HISS gives a (10-10) slab of intermetallic MgSc3In2 (P-3m1) (t_film = 4.3 Å) a calculated bandgap energy of 0.00 eV.
DFT (LDA) predicts that a neutral platinum monovacancy (4-fold site) in Ca2Pt3AlGe4 (calcium platinum aluminum germanide) (P-4m2) (30-atom host supercell) has a density of states within about 0.4 eV of the Fermi energy of 0.403 states/eV per atom.
r²SCAN+rVV10 gives an ultrathin sheet of SeSi2 (Cmcm) (2 monolayers) an ionization potential (IP) of 4.81 eV.
DFT (PBEsol) predicts that a sheet of BaPb2C2O6F2 (R-3m) (2 layers) has a conduction band minimum below the vacuum level of 1.31 eV.